Simulation summary

Formula & Space group & Functional & Result & expt. \\
\hline
La3Re2O10 & C2/m & r2SCAN meta-GGA & ρ 7.88 g/cm^3; E_compound − E_competing phases -28 meV per atom; cohesion energy 6.51 eV/atom & - \\
Ti4VGe3 & P-31m & r2SCAN meta-GGA & ρ 6.15 g/cm^3; E_compound − E_competing phases 0 meV per atom; cohesion energy 5.10 eV/atom; total DOS at the Fermi energy 0.56 per eV per atom & - \\
Li6O(PO4)Cl & F-43m & r2SCAN meta-GGA & ρ 2.26 g/cm^3; E_compound − E_competing phases 5 meV per atom; cohesion energy 4.54 eV/atom & - \\
Ti3PdO & I4/mcm & r2SCAN meta-GGA & ρ 6.47 g/cm^3; E_compound − E_competing phases 20 meV per atom; cohesion energy 5.61 eV/atom; total DOS at the Fermi energy 0.67 per eV per atom & - \\
Ca2AuSi2 & C2/m & r2SCAN meta-GGA & ρ 4.96 g/cm^3; E_compound − E_competing phases 18 meV per atom; cohesion energy 4.07 eV/atom; total DOS at the Fermi energy 0.32 per eV per atom & - \\
AgScSe2 & P212121 & r2SCAN meta-GGA & ρ 5.78 g/cm^3; E_compound − E_competing phases 18 meV per atom; cohesion energy 4.25 eV/atom & density 5.33 g/cm³ (orthorhombic, AgErSe2 type, X-ray density) \\
YAlTe3 & Cmc21 & r²SCAN+rVV10 & ρ 4.83 g/cm^3; E_compound − E_competing phases 23 meV per atom; cohesion energy 4.20 eV/atom & - \\
Ca5Ga2N4 & Cmce & r2SCAN meta-GGA & ρ 3.43 g/cm^3; E_compound − E_competing phases -10 meV per atom; cohesion energy 4.14 eV/atom; total DOS at the Fermi energy 0.22 per eV per atom & Ca5Ga2N4 (phase not stated): density 3.42 g/cm³ (orthorhombic, X-ray density) \\